Simulation summary

According to PBEsol, a Fe dopant on a Pt site (FePt) (next to 8 Al, 1 Cu, 1 Ni and 4 Pt) in Pt2Ni3CuAl6 in Amm2, no. 38 (1 in 4) has an electronic density of states near the Fermi level (within about 0.4 eV) of 0.355 states/eV per atom, a spin polarisation near the Fermi level of 5.42 %, a M_tot per cell of 0.797 μB and a largest atomic spin magnetic moment of 0.878 μB. According to HSE06, a Ga dopant on a Tl site (GaTl) (site 1 of 2) in FrTlCl3 in R-3, no. 148 (1 in 6) has a theoretical max. energy gap near EF of 2.342 eV and a theoretical energy gap between occupied and unoccupied states of 2.342 eV. According to mBEEF, a neutral Ge monovacancy (VGe) (site 1 of 2) in germanium carbide in P2/m, no. 10 (32-atom cell, Ge-rich) (remark: doubtful: it includes the strain energy of another functional's geometry) has an E_form of 2.9 eV. According to HSE06, TiRh5Ga4 in P4/mmm, no. 123 (remark: doubtful: it includes the strain energy of another functional's geometry) has a formation energy per atom of -1.0 eV atom⁻¹. At the r2SCAN level, a (10-11) slab of Ir2Ni3 in R-3m, no. 166 (9.1 Å film) shows an electronic density of states near the Fermi level (within about 0.2 eV) of 1.088 states/eV per atom, a spin polarisation near the Fermi level of -38.80 % and a largest atomic spin magnetic moment of 0.976 μB. At the PBEsol level, TaW2Mo in Imm2 (remark: without LO-TO splitting) shows an ω_max(Γ) of 249 1/cm. According to r2SCAN+SOC, Ta substituting for Ti (site 3 of 3) in Ti3VAl2C2 in P-3m1 (5.56% Ta) has an electronic density of states near the Fermi level (within about 0.4 eV) of 0.426 states/eV per atom. At the PBEsol level, RuIr3Co in C2/m shows a closest atom–atom distance of 2.531 Å. At the r2SCAN level, a C dopant on a N site (CN) (site 3 of 3) in Sc3In2AlN6 in P-3m1, no. 164 (1 in 18) shows a cell length a of 3.207 Å, a c of 15.39 Å, an average distance from the dopant site to its 6 nearest neighbors of 2.232 Å and a relative change in volume per atom of 0.711 %. According to TM, 4Hb-tantalum diselenide has an electronic density of states near the Fermi level (within about 0.4 eV) of 0.544 states/eV per atom. At the r2SCAN level, Ca6SeTe4S in C2/m, no. 12 shows a bulk elastic modulus of 44 GPa. At the r2SCAN level, ErV2Ga4 in I4/mmm, no. 139 shows a magnetization M of 0.4 μB per atom.